Computed values

MnVO4 (space group No. 2) by r²SCAN+rVV10 → calculated band gap 0.6 eV
W11B4P4 (space group No. 115) by r2SCAN → bulk modulus 301 GPa
Rb2Au7As4 (space group No. 5) by PBE → calculated band gap 0.0 eV
Cu2GaAlS4 (space group No. 112) by r2SCAN → formation energy -0.8 eV/atom
NaCuTe (space group P-43m) by r2SCAN → formation energy -0.4 eV/atom
Y3Co7Ni2 (space group No. 160) by r2SCAN (remark: the magnetic order is undecided) → largest atomic moment 1.76 μB, magnetisation 0.00 T, size of the spin polarisation at Fermi level 0.0 %, lead of parallel spins over the best other order -3.6 meV per magnetic atom
KPt2Te3 (space group No. 166) by r2SCAN → volume 30 Å³/atom
BaIr2GeSi (space group P4/nmm) by r2SCAN → density 9.90 g/cm³, energy above competing phases 30 meV/atom, cohesive energy 5.76 eV/atom, states at Fermi level 0.21 per eV per atom
Rb2FeIO6 (space group No. 225) by r²SCAN+rVV10 → largest atomic moment 3.86 μB, magnetisation 0.00 T, lead of parallel spins over the best other order -86 meV per magnetic atom
NaBe2BO3F2 (space group R3) by HSE06 → calculated band gap 8.6 eV
NOCl3 (space group P21/m) by HSE06 → calculated band gap 2.9 eV
Rb7I5 (space group No. 160) by rev-vdW-DF2 → density 2.61 g/cm³, energy above competing phases 113 meV/atom
RbTlCl2 (space group No. 225) by HSE06 → calculated band gap 4.8 eV
BaTa2O6 (space group No. 162), temperature: 1200 by PET-MAD corrected by r²SCAN → mean linear thermal expansion from 300 K to 1200 K in dynamics under a potential corrected by DFT 8.6 10⁻⁶/K, largest less least expansion among the cell's axes, from 300 K to 1200 K, in dynamics under a potential corrected by DFT 6.7 10⁻⁶/K, size of the mean linear thermal expansion from 300 to 1200 K 8.6 10⁻⁶/K
C5H2N3Cl (space group Pmm2) by r²SCAN+D4 → formation energy 0.4 eV/atom
ScRu2 (space group No. 227) by PBE → net magnetic moment 0.0 μB/atom
NaLi5B2N4 (space group No. 2) by r2SCAN → formation energy -0.9 eV/atom
BeBCN3 (space group No. 1) by AFQMC on cohesion (with the RPA's size correction) → cohesive energy by AFQMC 6.09 eV per atom, share of the cohesive energy that comes from correlation 32 %
Be2MnI6 (space group No. 72) by r²SCAN+U+rVV10 → formation energy -0.7 eV/atom
AlMoO3 (space group No. 148) by r²SCAN+U → density 5.59 g/cm³, energy above competing phases 19 meV/atom
Pb2Bi2Te4S (space group No. 164) by HSE06 → calculated band gap 1.0 eV
Li4(B12H12)Cl2 (space group No. 148) by r²SCAN+rVV10 → density 1.26 g/cm³, cohesive energy 4.31 eV/atom
RbLiO (space group No. 62) by r2SCAN → calculated band gap 3.0 eV
NaMn3O6 (space group No. 63) by r²SCAN+rVV10 → largest atomic moment 3.18 μB, magnetisation 0.00 T, lead of parallel spins over the best other order -36 meV per magnetic atom